Task: estimate the HSE06-D3(BJ)//r2SCAN+rVV10 result for the reaction O-H* + Hf(NMe2)4 → O-Hf(NMe2)3* + HNMe2 (Hf(NMe2)4 = tetrakis(dimethylamido)hafnium) at a full inhibitor layer of methanethiol (bound by MeSH + OH* → CH3S* + H2O; 3.3 per nm²) on amorphous HfO2 with 6.7 OH per nm² (1.19 nm² cell) (remark: not checked against measurements; one patch of a glass that a learned potential made).
Answer: reaction energy (from the separated reactants to the adsorbed products) -1.83 eV and reaction energy (from the separated reactants to the separated products) -1.36 eV

Q: What does RPBE//r2SCAN+rVV10 give for the etch step (*Ge)(*GeH)(*Si)Si(OH) + H2O(g) → (*GeH)(*Si)Si(OH)2 + *GeH (H2O breaking the Si-Ge back bond) on Si0.5Ge0.5(100) with Si–OH and Ge–H on every dimer, alternating between the two sides of the row (silicon atom with starting bonds of 1.66 Å to oxygen, 2.36 Å to silicon and 2.39 and 2.47 Å to germanium, losing the 2.39 Å bond, 1.22 nm² simulation cell) (remark: not checked against measurements; one random arrangement of the alloy)?
A: The adsorption energy before reaction (negative if bound) is -0.26 eV, the reaction energy (from the separated reactants to the product) is 0.30 eV and the reaction energy (from the separated reactants to the product, at the best site found) is 0.23 eV.

Task: estimate the r2SCAN result for Ru at an interstitial site in wurtzite AlN in P63mc (at the global minimum of its migration energy profile) (remark: a rival form or path lies close; not checked against measurements).
Answer: relaxation volume (charge +2, Fermi level at the valence band top) 11.8 Å³ and relaxation volume (charge +2, Fermi level at the conduction band bottom) 25.3 Å³

Q: What does DD-PBE0 on HSE06 geometries give for Mn on Si's site in diamond cubic Si in Fd-3m (charge -2, spin 5/2, about Td symmetry, nucleus: Mn with 4 Si at 2.43 to 2.44 Å, part of the defect and with the most spin) (remark: transition-metal guests' couplings missed their lab check; the orbital term is left out, and may be large)?
A: The isotropic ⁵⁵Mn hyperfine coupling a is -38.2 MHz and the axial ⁵⁵Mn hyperfine coupling b (A∥ = a + 2b) is 0.00 MHz.

Task: estimate the CCSD(T)//PBE0-D3(BJ) result for the gas-phase reaction P(NMe2)3 → PH(NMe2)2 + MeN=CH2 (remark: not checked against measurements).
Answer: reaction enthalpy at 298 K 110.8 kJ/mol

Task: estimate the DD-PBE0 on r2SCAN geometries result for interstitially incorporated Zn in amorphous Ta2O5 (defect charge +2, ensemble average over cells) (remark: not checked against measurements; a learned potential made the glass).
Answer: barrier to migrate 10 Å from its lowest site 1.40 eV

Q: What does r2SCAN give for Ru substitution for Al at the (101)[010] symmetric tilt GB in CuAl2 (θ phase) (solute on the Al site 1.6 Å away from the interface plane, boundary area of 0.92 nm² per solute atom) (remark: not checked against measurements; a lower structure of the clean boundary exists)?
A: The segregation energy from a substitutional site in bulk CuAl2 (negative if bound) is -0.36 eV.

Q: What does rev-vdW-DF2 give for substrate-free 1L-InSe with one adsorbed Ti atom?
A: The most stable charge with Fermi level in mid gap is 0.00 e.

Q: What does RPBE//r2SCAN+rVV10 give for the reaction Cl* + H* → HCl(g) (recombinative desorption) at the two atoms of one dimer (Si-Cl and Si-H) on otherwise H-covered Si(001)-2×1, with one C atom just under the site (2.36 nm² cell) (remark: r2SCAN+rVV10 missed its lab check on barriers; no saddle was found)?
A: The activation barrier is 2.49 eV.

Task: estimate the r2SCAN-D4//ωB97X-D3(BJ) result for the reaction AlH2(SiH3)(g) + e⁻ → AlH(SiH3)(g) + H⁻(g) (remark: not checked against measurements).
Answer: thermochemical threshold energy at 0 K 2.65 eV

Task: estimate the ωB97X-D3(BJ) result for gaseous ReO(OH) (name: hydroxooxorhenium).
Answer: Hirshfeld charge on the Re atom 0.38 e, Hirshfeld charge on the lone O on the central Re -0.29 e, Hirshfeld charge on the hydroxo ligand -0.09 e, Hirshfeld spin population on the Re atom 1.97, Hirshfeld spin population on the lone O on the central Re -0.02 and Hirshfeld spin population on the hydroxo ligand 0.05

Q: What does rev-vdW-DF2 give for a parallel bilayer of CdI2-type ZnCl2 on H-MoTe2 midway between AbA BcA and AbA CaB stacking (site order bottom to top, uppercase = anion, coherently strained layers) (remark: not checked against measurements; sensitive to the choice of valence shells)?
A: The energy relative to AbA BcA stacking is 15.31 meV per unit cell and the interlayer spacing between the facing atomic planes is 3.475 Å.

Q: What does r2SCAN-D4//ωB97X-D3(BJ) give for gaseous COCl2 (name: carbonyl chloride) (remark: not checked against measurements)?
A: The adiabatic electron affinity is 1.43 eV and the anion vertical detachment energy is 3.53 eV.

Q: What does DD-PBE0 on HSE06 geometries give for a substitutional Sc impurity at the Si site in alpha-quartz SiO2 (charge +1, spin 1, about C1 symmetry, nucleus: O with 1 Si at 1.66 Å, with the most spin) (remark: a lower, rearranged state exists)?
A: The isotropic ¹⁷O hyperfine coupling a is -29.4 MHz, the axial ¹⁷O hyperfine coupling b (A∥ = a + 2b) is -68.4 MHz, the quadrupole coupling eQVzz/h of ¹⁷O is -15.7 MHz and the net spin on the atom (in its Voronoi cell) is 0.960 electrons.

Task: estimate the r2SCAN result for an added Zn atom in organosilicate glass (SiCOH), methyl-to-silicon ratio 2:3 (charge state +2, averaged over the lowest-energy site in each cell) (remark: this method missed its lab check; the glass is a bond-switching model).
Answer: distance from Zn to its nearest atom 1.96 Å

Q: What does r2SCAN with spin–orbit coupling + Boltzmann transport with a constant mean free path give for SnCu2Te3 in Imm2 (after r2SCAN structural relaxation, unit cell with a < c < b) (remark: the same calculation in r2SCAN missed its lab check; without dispersion, so weakly bound layers or chains may lie too far apart; its Fermi surface is small, so slight doping could change this greatly; it has a gap, or nearly one, in some functional, so may be no metal; so anisotropic that a polycrystal's value can lie far from the mean)?
A: The apparent carrier density from the size of the mean Hall coefficient at 295 K is 0.118 ×10²² cm⁻³ and the Hall mobility at 295 K per nm of mean free path is 2.35 cm²/(V s).

Q: What does r2SCAN+rVV10 give for the band of the N-H stretch of weakly hydrogen-bonded NH bonded to two Si (one mode per cell) at the reacting site after the step N-H* + MoF6 → N-MoF5* + HF on β-Si3N4(0001) surface terminated with 6.0 NH2 and 6.0 NH per nm² (1.5 nm² surface cell) (remark: not checked against measurements; the product may have lower forms)?
A: The infrared intensity (per cell, field normal to the surface) is 17 km/mol.

Task: estimate the r2SCAN+rVV10 result for the reaction O-H* + Mo(NtBu)2(NMe2)2 → O-Mo(NtBu)2(NMe2)* + HNMe2 (first ligand exchange) on OH-terminated α-Al2O3(0001) with a bridging-OH coverage of 15.3 per nm² (1.37 nm² supercell) (remark: this method missed its lab check on barriers; other bonds change too).
Answer: reverse barrier (from the adsorbed products) 0.41 eV

Task: estimate the B2GP-PLYP-D3(BJ)//ωB97X-D3(BJ) result for the dissociative (e,2e) reaction of gas-phase GeCl3I leading to neutral GeCl2I and the Cl⁺ ion (remark: not checked against measurements).
Answer: thermochemical threshold energy at 0 K 16.53 eV

Task: estimate the r2SCAN+rVV10//rev-vdW-DF2 result for Ni(tmeda)Cl2 adsorbed on Ni-terminated δ-Ni2Si(100) (axes b < a < c) (tmeda: tetramethylethylenediamine) (remark: the same calculation in rev-vdW-DF2 missed its lab check; may be bound too weakly, as this method favours another spin).
Answer: adsorption energy (negative if bound) -2.32 eV and formation energy (against Ni(s), CH4(g), NH3(g), HCl(g) and H2(g)) 2.75 eV

Q: What does r2SCAN ΔSCF on r2SCAN+rVV10 geometries give for a surface Zr atom (bonded to 6 O, and to C of the adsorbate; 1.4 Å below the adsorbate-free surface's top heavy atom) beside intact adsorbed Ru(EtCp)2 on bare monoclinic ZrO2(-111) (coverage 0.75 per nm²) (remark: its lab check passed, but had no case like this; less sure for a transition metal in a compound)?
A: The core-level Zr 3d5/2 binding-energy shift (relative to the substrate's own line) is 0.00 eV, the initial-state part of the Zr 3d5/2 shift (relative to the substrate's own line) is 0.07 eV and the final-state (screening) part of the Zr 3d5/2 shift (relative to the substrate's own line) is -0.07 eV.

Task: estimate the transition-state theory on RPBE-D3(0) on r2SCAN+rVV10 geometries result for one He atom on free-standing pristine monolayer 1T-HfS2 (remark: not checked against measurements; bonds of the sheet break open; rough, by a factor of ten or more; no tunnelling).
Answer: log10 of the rate of crossing the barrier through the sheet in s⁻¹ (per opening, from the gas at 1 bar, 25 °C) -51.9 and log10 of the rate of crossing the barrier through the sheet in s⁻¹ (per opening, from the gas at 1 bar, 400 °C) -19.2

Q: What does CCSD(T)//ωB97X-D3(BJ) give for the gas-phase dissociative electron attachment e⁻ + PdMe → Pd + CH3⁻ (remark: not checked against measurements)?
A: The thermochemical threshold energy at 0 K is 1.85 eV.

Q: What does r2SCAN give for a Ga atom (with a share of the trapped electrons; neighbours O at 1.90, 1.92 and 1.95 Å; nearest metal Zn at 2.55 Å; 1.58 Å from the defect) at an O vacancy (charge 0; the missing O was bonded to 1 Ga and 2 Zn; nearest metals Ga at 1.6 Å, Zn at 1.7 Å, Zn at 2.1 Å, Zn at 2.9 Å and Ga at 3.0 Å) in low-density amorphous InGaZnO4 (5.24 g/cm³) (remark: a learned potential made the glass; includes a lasting rearrangement of the glass)?
A: The gain of s electrons in the atom's sphere (relative to the same atom without the defect) is 0.10.

Q: What does r2SCAN+rVV10 give for polar orthorhombic (Pca21) HfO2 with Ce on 6.25% of the cation sites (clamped to the polar phase's (001) plane at -1% biaxial strain, in its own lowest orientation, one quasi-random Hf30Ce2O64 cell)?
A: The effective coordination number of Ce is 6.7, the mean bond length of Ce is 2.252 Å, the effective coordination number of Hf is 6.8, the mean bond length of Hf is 2.126 Å, the effective coordination number of O is 3.4 and the mean bond length of O is 2.130 Å.

Q: What does CCSD(T)//PBE0-D3(BJ) give for the gas-phase reaction B(iPr)3 → B(iPr)2 + iPr (remark: not checked against measurements)?
A: The bond dissociation enthalpy at 298 K is 402.6 kJ/mol.

Q: What does scalar-relativistic Hartree-Fock give for an isolated Kr⁰–Ag⁰ atom pair (lowest electronic state found, relative to the separated-atom limit) (remark: not checked against measurements)?
A: The interaction energy (0.7 Å apart) is 843.3 eV, the interaction energy (0.8 Å apart) is 520.7 eV, the interaction energy (0.9 Å apart) is 319.6 eV, the interaction energy (1 Å apart) is 198.2 eV, the interaction energy (1.1 Å apart) is 126.0 eV and the interaction energy (1.2 Å apart) is 82.20 eV.

Q: What does r2SCAN with spin–orbit coupling + Boltzmann transport with a constant mean free path give for CuLuSi in P63/mmc (r²SCAN geometry) (remark: the same calculation in r2SCAN missed its lab check; the mean Hall coefficient's sign depends on the scattering that is assumed)?
A: The ordinary weak-field Hall coefficient at 295 K (negative if electron-like) (field along a) is -1.57 ×10⁻¹⁰ m³/C, the ordinary weak-field Hall coefficient at 295 K (negative if electron-like) (field along c) is -4.97 ×10⁻¹⁰ m³/C and the ordinary weak-field Hall coefficient at 295 K (negative if electron-like) (averaged over directions) is -2.70 ×10⁻¹⁰ m³/C.

Q: What does RPBE give for a 5-atom Cu cluster on Mo(110) (unreacted with the surface) (remark: the same calculation in r2SCAN+rVV10 missed its lab check)?
A: The energy of the heaped or upright form less the flat-lying form is 0.86 eV.

Task: estimate the r2SCAN-D4//ωB97X-D3(BJ) result for gas-phase HCl activation by CuI through oxidative addition to yield CuHClI (remark: the same calculation in ωB97M-V missed its lab check on activation energies).
Answer: activation enthalpy at 298 K (from separated reactants, triplet path) 163.8 kJ/mol

Task: estimate the ωB97M-V//ωB97X-D3(BJ) result for the reaction CHF2CF2CH2F(g) → CHF2CF2(g) + CH2F(g) (parent molecule: 1,1,2,2,3-pentafluoropropane) (remark: not checked against measurements).
Answer: bond dissociation energy at 0 K 4.06 eV

Task: estimate the r2SCAN+rVV10 result for B/Y co-substituted wurtzite AlN with cation-site fractions of 8.33% B and 8.33% Y (zero pressure, one Al40B4Y4N48 SQS, single-domain state) (remark: not checked against measurements).
Answer: piezoelectric constant e33 1.72 C/m², piezoelectric constant e31 -0.47 C/m², piezoelectric constant e15 -0.33 C/m² and piezoelectric constant e31,f of a clamped film -1.10 C/m²